When a free-standing (100) nanofilm (thickness 0.77 nm) of nickel monosilicide in Pnma, #62 (12 atomic layers thick, terminated on each side by Si 0.87 Å above the next Ni plane before relaxation, ordered top-side H adsorption at 5.4×10¹⁴ atoms/cm², [010] transport at 300 K) is calculated with PBEsol on rescaled r²SCAN geometries (remark: not checked against measurements), the G_ball/W is 6.48 G₀/nm, the ballistic conductance per unit cross-sectional area is 0.656 ×10¹⁵ S/m², the ratio of ballistic conductance per cross-sectional area to that of the bulk is 1.14, the (σ/τ)/(σ/τ)_bulk at equal constant τ is 0.617 and the ballistic conductance relative to the clean film along the same crystal direction is 0.993.
We ran PBEsol on rescaled r²SCAN geometries on a free-standing (111) nanofilm (thickness 1.19 nm) of tungsten in Im-3m, #229 (thickness 13 ML, temperature 300 K, current direction [10-1]) (remark: not checked against measurements) and found that its G_ball/W is 7.18 G₀/nm, its ballistic conductance per unit cross-sectional area is 0.470 ×10¹⁵ S/m², its ratio of ballistic conductance per cross-sectional area to that of the bulk is 0.518 and its (σ/τ)/(σ/τ)_bulk at equal constant τ is 0.230.
We ran RPBE on rescaled r²SCAN geometries on a free-standing (110) nanofilm (thickness 0.76 nm) of copper in Fm-3m, #225 (slab of 6 atomic layers, ordered Cl adlayer (5.5 atoms/nm²) on the top surface, 300 K, transport along [1-10]) (remark: not checked against measurements) and found that its Sharvin conductance per width G_Sh/W at a Fermi-level offset of -0.2 eV is 7.71 G₀/nm, its Sharvin conductance per width G_Sh/W at a Fermi-level offset of -0.1 eV is 7.73 G₀/nm, its Sharvin conductance per width G_Sh/W at a Fermi-level offset of +0.1 eV is 9.05 G₀/nm and its Sharvin conductance per width G_Sh/W at a Fermi-level offset of +0.2 eV is 9.14 G₀/nm.
We ran r²SCAN on a free-standing (111) nanofilm (thickness 1.12 nm) of ruthenium aluminide in Pm-3m, #221 (thickness 13 atomic layers, two Al-terminated surfaces, plus an ordered top-side Cl adlayer, areal density 6.5 at./nm², T = 300 K, I ∥ [10-1]) (remark: not checked against measurements) and found that its Sharvin conductance per width G_Sh/W at a Fermi-level offset of -0.2 eV is 12.1 G₀/nm, its Sharvin conductance per width G_Sh/W at a Fermi-level offset of -0.1 eV is 11.4 G₀/nm, its Sharvin conductance per width G_Sh/W at a Fermi-level offset of +0.1 eV is 9.72 G₀/nm and its Sharvin conductance per width G_Sh/W at a Fermi-level offset of +0.2 eV is 8.74 G₀/nm.
When a free-standing (100) nanofilm (thickness 1.21 nm) of niobium arsenide in I41md, #109 (thickness 7 ML, temperature 300 K, current direction [010]) is calculated with PBEsol + non-self-consistent spin-orbit coupling on rescaled r²SCAN geometries (remark: not checked against measurements; functionals differ widely on its moments), the Sharvin conductance per width G_Sh/W at a Fermi-level offset of -0.2 eV is 5.02 G₀/nm, the Sharvin conductance per width G_Sh/W at a Fermi-level offset of -0.1 eV is 5.33 G₀/nm, the Sharvin conductance per width G_Sh/W at a Fermi-level offset of +0.1 eV is 2.93 G₀/nm and the Sharvin conductance per width G_Sh/W at a Fermi-level offset of +0.2 eV is 2.69 G₀/nm.
When a free-standing (111) nanofilm (thickness 1.1 nm) of metallic rhodium in Fm-3m, #225 (slab of 5 atomic layers, ordered O adlayer (8 atoms/nm²) on the top surface, 300 K, transport along [10-1]) is calculated with PBEsol on rescaled r²SCAN geometries (remark: not checked against measurements; functionals differ widely on its moments), the G_ball/W is 21.9 G₀/nm, the ballistic conductance per unit cross-sectional area is 1.56 ×10¹⁵ S/m², the ratio of ballistic conductance per cross-sectional area to that of the bulk is 0.669, the (σ/τ)/(σ/τ)_bulk at equal constant τ is 0.447 and the ballistic conductance relative to the clean film along the same crystal direction is 0.815.
We ran RPBE on rescaled r²SCAN geometries on a free-standing (100) nanofilm (thickness 1.79 nm) of nickel disilicide in Fm-3m, #225 (thickness 13 atomic layers, two Si-terminated surfaces, T = 300 K, I ∥ [001]) (remark: not checked against measurements) and found that its Sharvin conductance per width G_Sh/W at a Fermi-level offset of -0.2 eV is 15.2 G₀/nm, its Sharvin conductance per width G_Sh/W at a Fermi-level offset of -0.1 eV is 15.6 G₀/nm, its Sharvin conductance per width G_Sh/W at a Fermi-level offset of +0.1 eV is 15.7 G₀/nm and its Sharvin conductance per width G_Sh/W at a Fermi-level offset of +0.2 eV is 15.1 G₀/nm.
When a free-standing (10-10) nanofilm (thickness 0.35 nm) of vanadium disilicide in P6222, #180 (5 atomic layers, symmetric Si termination, as-cut d_12 = 0.64 Å to the subsurface Si layer, T = 300 K, I ∥ [0001]) is calculated with r²SCAN (remark: not checked against measurements; magnetic here, unlike the bulk, perhaps spuriously; functionals differ widely on its moments), the Sharvin conductance per width G_Sh/W at a Fermi-level offset of -0.2 eV is 2.98 G₀/nm, the Sharvin conductance per width G_Sh/W at a Fermi-level offset of -0.1 eV is 3.28 G₀/nm, the Sharvin conductance per width G_Sh/W at a Fermi-level offset of +0.1 eV is 3.40 G₀/nm and the Sharvin conductance per width G_Sh/W at a Fermi-level offset of +0.2 eV is 3.17 G₀/nm.
We ran PBEsol on rescaled r²SCAN geometries on a free-standing (110) nanofilm (thickness 1.81 nm) of molybdenum disilicide in I4/mmm, #139 (slab of 8 atomic layers, ordered N adlayer (5.6 atoms/nm²) on the top surface, 300 K, transport along [1-10]) (remark: not checked against measurements) and found that its Sharvin conductance per width G_Sh/W at a Fermi-level offset of -0.2 eV is 3.58 G₀/nm, its Sharvin conductance per width G_Sh/W at a Fermi-level offset of -0.1 eV is 3.94 G₀/nm, its Sharvin conductance per width G_Sh/W at a Fermi-level offset of +0.1 eV is 6.19 G₀/nm and its Sharvin conductance per width G_Sh/W at a Fermi-level offset of +0.2 eV is 6.15 G₀/nm.
We ran r²SCAN on a free-standing (100) nanofilm (thickness 1.02 nm) of scandium trialuminide in Pm-3m, #221 (thickness 5 atomic layers, two Al-terminated surfaces, plus an ordered top-side F adlayer, areal density 6 at./nm², T = 300 K, I ∥ [011]) (remark: not checked against measurements) and found that its Sharvin conductance per width G_Sh/W at a Fermi-level offset of -0.2 eV is 5.68 G₀/nm, its Sharvin conductance per width G_Sh/W at a Fermi-level offset of -0.1 eV is 5.42 G₀/nm, its Sharvin conductance per width G_Sh/W at a Fermi-level offset of +0.1 eV is 4.55 G₀/nm and its Sharvin conductance per width G_Sh/W at a Fermi-level offset of +0.2 eV is 5.78 G₀/nm.
When a free-standing (0001) nanofilm (thickness 0.43 nm) of tantalum mononitride in P-6m2, #187 (thickness 3 atomic layers, two Ta-terminated surfaces, T = 300 K, I ∥ [11-20]) is calculated with r²SCAN (remark: not checked against measurements; magnetic here, unlike the bulk, perhaps spuriously; functionals differ widely on its moments), the Sharvin conductance per width G_Sh/W at a Fermi-level offset of -0.2 eV is 8.74 G₀/nm, the Sharvin conductance per width G_Sh/W at a Fermi-level offset of -0.1 eV is 7.57 G₀/nm, the Sharvin conductance per width G_Sh/W at a Fermi-level offset of +0.1 eV is 6.04 G₀/nm and the Sharvin conductance per width G_Sh/W at a Fermi-level offset of +0.2 eV is 5.00 G₀/nm.
We ran r²SCAN on a free-standing (110) nanofilm (thickness 1.98 nm) of copper dialuminide in I4/mcm, #140 (19 atomic layers thick, terminated on each side by Al 0.77 Å above the next Cu plane before relaxation, current in the [001] direction at 300 K) (remark: not checked against measurements) and found that its G_ball/W is 26.0 G₀/nm, its ballistic conductance per unit cross-sectional area is 1.02 ×10¹⁵ S/m², its ratio of ballistic conductance per cross-sectional area to that of the bulk is 0.913 and its (σ/τ)/(σ/τ)_bulk at equal constant τ is 0.791.
When a free-standing 0.74 nm thick (11-20) film of Co in P63/mmc (6 atomic layers, 300 K, current along [1-100]) is calculated with r²SCAN on rescaled PBEsol geometries (remark: not checked against measurements), the G_ball/W is 8.54 G₀/nm, the ballistic conductance per unit cross-sectional area is 0.890 ×10¹⁵ S/m², the ratio of ballistic conductance per cross-sectional area to that of the bulk is 0.865, the (σ/τ)/(σ/τ)_bulk at equal constant τ is 0.880 and the majority-spin ballistic conductance fraction G_maj/(G_maj + G_min) is 59 %.
When a free-standing 0.41 nm thick (11-20) film of Ru in P63/mmc (3 atomic layers, 300 K, current along [0001]) is calculated with r²SCAN (remark: not checked against measurements; magnetic here, unlike the bulk, perhaps spuriously; functionals differ widely on its moments; very sensitive to the Fermi level), the G_ball/W is 4.21 G₀/nm, the ballistic conductance per unit cross-sectional area is 0.803 ×10¹⁵ S/m², the ratio of ballistic conductance per cross-sectional area to that of the bulk is 0.478, the (σ/τ)/(σ/τ)_bulk at equal constant τ is 0.338 and the max(G_up, G_down)/G_total in the ballistic limit is 50 %.
When a free-standing (10-10) nanofilm (thickness 0.71 nm) of osmium in P63/mmc, #194 (6-atomic-layer slab, Os termination on both sides, each cut 0.79 Å above the adjacent layer, 300 K, current ∥ [0001]) is calculated with PBEsol on rescaled r²SCAN geometries (remark: not checked against measurements; functionals differ widely on its moments), the G_ball/W is 13.4 G₀/nm, the ballistic conductance per unit cross-sectional area is 1.47 ×10¹⁵ S/m², the ratio of ballistic conductance per cross-sectional area to that of the bulk is 1.01 and the (σ/τ)/(σ/τ)_bulk at equal constant τ is 0.492.
We ran PBEsol + non-self-consistent spin-orbit coupling on rescaled r²SCAN geometries on a free-standing 0.44 nm thick (112) film of NbP in I41md (4 atomic layers, unlike faces with the top one Nb-terminated, 300 K, current along [11-1]) (remark: not checked against measurements; very sensitive to the Fermi level) and found that its G_ball/W is 0.373 G₀/nm, its ballistic conductance per unit cross-sectional area is 0.0666 ×10¹⁵ S/m², its ratio of ballistic conductance per cross-sectional area to that of the bulk is 1.89 and its (σ/τ)/(σ/τ)_bulk at equal constant τ is 1.31.
When a free-standing (100) nanofilm (thickness 1.16 nm) of iridium in Fm-3m, #225 (slab of 6 atomic layers, ordered F adlayer (6.7 atoms/nm²) on the top surface, 300 K, transport along [011]) is calculated with PBEsol on rescaled r²SCAN geometries (remark: not checked against measurements), the G_ball/W is 17.6 G₀/nm, the ballistic conductance per unit cross-sectional area is 1.18 ×10¹⁵ S/m², the ratio of ballistic conductance per cross-sectional area to that of the bulk is 0.579, the (σ/τ)/(σ/τ)_bulk at equal constant τ is 0.393 and the ballistic conductance relative to the clean film along the same crystal direction is 0.681.
When a free-standing (110) nanofilm (thickness 1.88 nm) of niobium metal in Im-3m, #229 (thickness 8 ML, temperature 300 K, current direction [1-1-1]) is calculated with RPBE on rescaled r²SCAN geometries (remark: not checked against measurements), the G_ball/W is 33.7 G₀/nm, the ballistic conductance per unit cross-sectional area is 1.38 ×10¹⁵ S/m², the ratio of ballistic conductance per cross-sectional area to that of the bulk is 0.753 and the (σ/τ)/(σ/τ)_bulk at equal constant τ is 0.621.
When a free-standing (100) nanofilm (thickness 1.31 nm) of cobalt monosilicide in P213, #198 (at 300 K, transport along the less conducting in-plane <100> axis, 24 atomic layers thick, two Co/Si surfaces each cut 0.87 Å above the adjacent Co/Si layer) is calculated with r²SCAN (remark: not checked against measurements; magnetic here, unlike the bulk, perhaps spuriously; functionals differ widely on its moments), the Sharvin conductance per width G_Sh/W at a Fermi-level offset of -0.2 eV is 3.50 G₀/nm, the Sharvin conductance per width G_Sh/W at a Fermi-level offset of -0.1 eV is 3.03 G₀/nm, the Sharvin conductance per width G_Sh/W at a Fermi-level offset of +0.1 eV is 2.45 G₀/nm and the Sharvin conductance per width G_Sh/W at a Fermi-level offset of +0.2 eV is 2.65 G₀/nm.
When a free-standing (111) nanofilm (thickness 0.95 nm) of gold in Fm-3m, #225 (thickness 4 ML, temperature 300 K, current direction [10-1]) is calculated with RPBE on rescaled r²SCAN geometries (remark: not checked against measurements), the G_ball/W is 11.5 G₀/nm, the ballistic conductance per unit cross-sectional area is 0.918 ×10¹⁵ S/m², the ratio of ballistic conductance per cross-sectional area to that of the bulk is 1.05 and the (σ/τ)/(σ/τ)_bulk at equal constant τ is 1.03.
We ran RPBE on rescaled r²SCAN geometries on a free-standing (100) nanofilm (thickness 1.71 nm) of PtAl in P213, #198 (at 300 K, transport along the less conducting in-plane <100> axis, 14 atomic layers thick, two Al/Pt surfaces each cut 0.92 Å above the adjacent Al/Pt layer) (remark: not checked against measurements) and found that its Sharvin conductance per width G_Sh/W at a Fermi-level offset of -0.2 eV is 5.56 G₀/nm, its Sharvin conductance per width G_Sh/W at a Fermi-level offset of -0.1 eV is 4.40 G₀/nm, its Sharvin conductance per width G_Sh/W at a Fermi-level offset of +0.1 eV is 5.87 G₀/nm and its Sharvin conductance per width G_Sh/W at a Fermi-level offset of +0.2 eV is 6.84 G₀/nm.
We ran r²SCAN on a free-standing 1.87 nm thick (110) film of Ta in Im-3m (8 atomic layers, 300 K, current along [1-1-1]) (remark: not checked against measurements) and found that its Sharvin conductance per width G_Sh/W at a Fermi-level offset of -0.2 eV is 35.0 G₀/nm, its Sharvin conductance per width G_Sh/W at a Fermi-level offset of -0.1 eV is 34.2 G₀/nm, its Sharvin conductance per width G_Sh/W at a Fermi-level offset of +0.1 eV is 30.4 G₀/nm and its Sharvin conductance per width G_Sh/W at a Fermi-level offset of +0.2 eV is 29.4 G₀/nm.
We ran r²SCAN on a free-standing (111) nanofilm (thickness 1.84 nm) of aluminum in Fm-3m, #225 (thickness 8 ML, temperature 300 K, current direction [1-21]) (remark: not checked against measurements) and found that its G_ball/W is 26.7 G₀/nm, its ballistic conductance per unit cross-sectional area is 1.12 ×10¹⁵ S/m², its ratio of ballistic conductance per cross-sectional area to that of the bulk is 0.788 and its (σ/τ)/(σ/τ)_bulk at equal constant τ is 0.649.
We ran PBEsol on rescaled r²SCAN geometries on a free-standing (111) nanofilm (thickness 0.92 nm) of cobalt disilicide in Fm-3m, #225 (9 atomic layers thick, terminated on each side by Si 0.77 Å above the next Co plane before relaxation, current in the [1-21] direction at 300 K) (remark: not checked against measurements) and found that its G_ball/W is 11.6 G₀/nm, its ballistic conductance per unit cross-sectional area is 0.981 ×10¹⁵ S/m², its ratio of ballistic conductance per cross-sectional area to that of the bulk is 1.20 and its (σ/τ)/(σ/τ)_bulk at equal constant τ is 0.734.